[PBEsol] TaNb3N4 (space group P-6m2): density of states N(E) averaged over approximately E_F ± 0.4 eV = 0.203 states/eV per atom, VRH shear modulus G = 218.3 GPa, VRH Young's modulus = 541.7 GPa, elastic constant C11 = 639.6 GPa, elastic constant C12 = 225.0 GPa, elastic constant C13 = 184.7 GPa
[rev-vdW-DF2] HfWSn2Si4O16 (space group P-4m2), neutral W-on-Si antisite (site 2 of 3), 24-atom cell: density of states N(E) averaged over approximately E_F ± 0.4 eV = 0.219 states/eV per atom
[BLYP] hexagonal close-packed lithium, Cd_Li defect, 1 in 48: density of states N(E) averaged over approximately E_F ± 0.4 eV = 0.456 states/eV per atom
[PBEsol] titanium cobalt nickel silicide Ti2CoNiSi2 (space group Pmn2_1): density of states N(E) averaged over approximately E_F ± 0.4 eV = 0.717 states/eV per atom
[r2SCAN] GaInNAs (space group P3m1): density of states N(E) averaged over approximately E_F ± 0.4 eV = 0.270 states/eV per atom
[PBE] ordered Ba0.5Sr0.5Si2 (space group I-4m2), neutral Va_Sr defect, 30-atom cell: density of states N(E) averaged over approximately E_F ± 0.4 eV = 0.373 states/eV per atom
[LDA] ordered Hf1.5Zr0.5WN3 (space group R3): density of states N(E) averaged over approximately E_F ± 0.4 eV = 0.394 states/eV per atom
[PBEsol] GaBSb2 (space group R3m): density of states N(E) averaged over approximately E_F ± 0.4 eV = 0.093 states/eV per atom